DFT results

compound & symmetry & case & method & remark & result \\
\hline
Zn2Au2Pd & R-3m & neutral Pd vacancy (VPd), supercell size: 35 atoms & r²SCAN & doubtful: the result may have an error that comes from the set-up or the analysis & mean outward shift of the defect site's first shell of neighbours -0.090 Å \\
Cd5ZnS5Te & P3m1 & neutral S vacancy (site 2 of 5), 36-atom cell & r²SCAN & - & mean outward shift of the defect site's first shell of neighbours 0.100 Å; largest shift of a host atom 0.805 Å \\
PtSnO4 & P2/m & neutral O vacancy (VO) (next to 2 Pt and 1 Sn), supercell size: 24 atoms & GGA-PBEsol & - & mean outward shift of the defect site's first shell of neighbours -0.032 Å; largest shift of a host atom 0.073 Å \\
cubic Laves phase Pt2Pu & - & neutral Pu vacancy (VPu), supercell size: 24 atoms & GGA-PBEsol & - & mean outward shift of the defect site's first shell of neighbours -0.029 Å; largest shift of a host atom 0.211 Å \\
In2TeSe & R-3m & neutral Te-on-In antisite, 28-atom cell & r²SCAN & - & mean outward shift of the defect site's first shell of neighbours 0.132 Å; largest shift of a host atom 0.191 Å \\
SrZnB2O5 & C2 & neutral B vacancy, 27-atom cell & r²SCAN & - & mean outward shift of the defect site's first shell of neighbours -0.126 Å; largest shift of a host atom 1.422 Å \\
B4PAsSb2 & R3m & neutral B vacancy (VB) (next to 3 P and 1 Sb), supercell size: 32 atoms & r²SCAN & - & mean outward shift of the defect site's first shell of neighbours 0.057 Å; largest shift of a host atom 0.200 Å \\
ZnCd4S4Te & Imm2 & neutral S vacancy (VS) (site 3 of 4), supercell size: 30 atoms & r²SCAN & - & mean outward shift of the defect site's first shell of neighbours -0.210 Å; largest shift of a host atom 0.708 Å \\
In3Ga5P7As & Cm & neutral P vacancy (site 4 of 7), 32-atom cell & r²SCAN & - & mean outward shift of the defect site's first shell of neighbours -0.074 Å; largest shift of a host atom 0.734 Å \\
AlIn5As6 & Pm & neutral As antisite on the In site (AsIn) (site 3 of 5), supercell size: 24 atoms & r²SCAN & - & mean outward shift of the defect site's first shell of neighbours -0.017 Å; largest shift of a host atom 0.135 Å \\
In3AuRh2Y3 & P31m & neutral In antisite on the Rh site (InRh), supercell size: 27 atoms & r²SCAN & - & mean outward shift of the defect site's first shell of neighbours 0.126 Å; largest shift of a host atom 0.159 Å \\
Al4Ga4Te3Se5 & P3m1 & neutral Se vacancy (VSe) (site 3 of 5), supercell size: 48 atoms & r²SCAN+D3(BJ) & - & mean outward shift of the defect site's first shell of neighbours -0.274 Å; largest shift of a host atom 0.275 Å \\
Zr3HfSb2As2 & P3m1 & neutral Zr vacancy (VZr) (site 2 of 3), supercell size: 32 atoms & r²SCAN & - & mean outward shift of the defect site's first shell of neighbours -0.074 Å; largest shift of a host atom 0.091 Å \\
Mg2RhSi & P63/mmc & neutral Rh vacancy, 32-atom cell & r²SCAN & - & mean outward shift of the defect site's first shell of neighbours 0.100 Å; largest shift of a host atom 0.100 Å \\
KMgAgS2 & P2/c & neutral S vacancy, 40-atom cell & r²SCAN & - & mean outward shift of the defect site's first shell of neighbours -0.150 Å; largest shift of a host atom 0.502 Å \\
Co5Ru4NbTa2 & Pm & neutral Ta vacancy (VTa) (next to 6 Co and 6 Ru), supercell size: 24 atoms & r²SCAN & - & mean outward shift of the defect site's first shell of neighbours -0.093 Å; largest shift of a host atom 0.248 Å \\
PtIr3Y2Si4 & P-4m2 & neutral Y vacancy (VY), supercell size: 30 atoms & r²SCAN & - & mean outward shift of the defect site's first shell of neighbours -0.017 Å; largest shift of a host atom 0.081 Å \\
TaMo2CrN2 & P4mm & neutral Ta-on-Cr antisite, 24-atom cell & r²SCAN & - & mean outward shift of the defect site's first shell of neighbours 0.024 Å; largest shift of a host atom 0.030 Å \\
AuPd2RhMg4 & R-3m & neutral Au antisite on the Rh site (AuRh), supercell size: 32 atoms & r²SCAN & - & mean outward shift of the defect site's first shell of neighbours 0.059 Å; largest shift of a host atom 0.067 Å \\
Al4CuCo2Ru & R-3m & neutral Cu vacancy (VCu), supercell size: 32 atoms & r²SCAN & - & mean outward shift of the defect site's first shell of neighbours -0.125 Å; largest shift of a host atom 0.138 Å \\
PdPt4MgSb & P4/mmm & neutral Pd antisite on the Sb site (PdSb), supercell size: 28 atoms & r²SCAN & - & mean outward shift of the defect site's first shell of neighbours -0.005 Å; largest shift of a host atom 0.019 Å \\
GaAl3Sb3As & R3m & neutral Al antisite on the As site (AlAs), supercell size: 32 atoms & r²SCAN & - & mean outward shift of the defect site's first shell of neighbours 0.062 Å; largest shift of a host atom 0.092 Å \\
Mo3Ta3Hf2C8 & P1 & neutral Mo vacancy (VMo) (site 2 of 3), supercell size: 32 atoms & r²SCAN & - & mean outward shift of the defect site's first shell of neighbours 0.021 Å; largest shift of a host atom 0.459 Å \\
InMgBr3 & Pnma & neutral In antisite on the Mg site (InMg), supercell size: 40 atoms & r²SCAN & - & mean outward shift of the defect site's first shell of neighbours 0.186 Å; largest shift of a host atom 0.412 Å \\
Os3YB2 & P6/mmm & neutral Y vacancy (VY), supercell size: 36 atoms & r²SCAN & - & mean outward shift of the defect site's first shell of neighbours -0.002 Å; largest shift of a host atom 0.373 Å \\
TiZr2NaF11 & C2/m & neutral F vacancy (VF) (site 2 of 5), supercell size: 30 atoms & r²SCAN & - & mean outward shift of the defect site's first shell of neighbours -0.078 Å; largest shift of a host atom 0.197 Å \\
Zn7S5Te2 & Cm & neutral Zn antisite on the Te site (ZnTe) (site 1 of 2), supercell size: 28 atoms & r²SCAN & - & mean outward shift of the defect site's first shell of neighbours -0.103 Å; largest shift of a host atom 0.541 Å \\
Ba8AgAs5 & I-4 & neutral Ag-on-As antisite (site 2 of 2), 28-atom cell & r²SCAN & - & mean outward shift of the defect site's first shell of neighbours 0.106 Å; largest shift of a host atom 0.231 Å \\
SnCl2 & C2/m & neutral Sn vacancy (VSn) (5-fold site), supercell size: 27 atoms & r²SCAN+rVV10 & - & mean outward shift of the defect site's first shell of neighbours 0.046 Å; largest shift of a host atom 0.861 Å \\
Ta5WAl2C4 & P-3m1 & neutral Ta-on-Al antisite, 48-atom cell & r²SCAN & - & mean outward shift of the defect site's first shell of neighbours 0.023 Å; largest shift of a host atom 0.137 Å \\
Zn6S5Se & C2 & neutral S vacancy (VS) (site 2 of 3), supercell size: 36 atoms & HSE & - & mean outward shift of the defect site's first shell of neighbours -0.225 Å; largest shift of a host atom 0.504 Å \\
MnBa2S3 & Pnma & neutral Ba vacancy (VBa) (10-fold site), supercell size: 48 atoms & r²SCAN & not the ground state & mean outward shift of the defect site's first shell of neighbours 0.064 Å; largest shift of a host atom 0.226 Å \\